Simulation summary

Calculations on a free-standing HfO2 slab (parent phase: polar orthorhombic Pca21, orientation: (100), cation layers: 8) (polar axis ∥ c, adsorbate-free) with r2SCAN+rVV10 (remark: not checked against measurements; the k-mesh can miss a band edge) yield an ionisation potential averaged over the two faces of 7.67 eV, a mean of the top- and bottom-surface EAs of 3.38 eV and a theoretical band gap E_g (counting any surface states) of 4.29 eV.

With HSE06 on r2SCAN+rVV10 geometries, we obtain for a vacuum-separated Hf0.5Zr0.5O2 (011) slab containing 3 cation planes and constructed from the antipolar orthorhombic structure (space group Pbca) (10.0 x 5.2 x 5.1 Å reference cell for hkl, interleaved Hf and Zr planes, uncovered surfaces) (remark: not checked against measurements; the film left that phase as it relaxed, and what it became depends on the search; the k-mesh can miss a band edge) an ionisation energy on the higher-vacuum-level side of 7.78 eV, an ionisation energy I measured to the lower of the slab's two vacuum levels of 7.10 eV, a higher-vacuum-level-side electron affinity of 2.84 eV, an electron affinity E_ea of the termination with the lower vacuum energy of 2.17 eV and a theoretical band gap E_g (counting any surface states) of 4.93 eV.

Calculations on a free-standing ZrO2 slab (parent phase: polar orthorhombic Pca21, orientation: (111), cation layers: 5) (c-axis polarization, substitution of 2 F for one O on both sides of the slab (2 per side, cell area 46 Å²)) with r2SCAN+rVV10 (remark: the same calculation in HSE06 missed its lab check; it may have no barrier to the lower form; only metastable; the k-mesh can miss a band edge) yield an ionization energy from the bulk VBM at the positive polar surface of 8.25 eV and a bulk-referenced IP on the negative side of the polarization of 9.55 eV.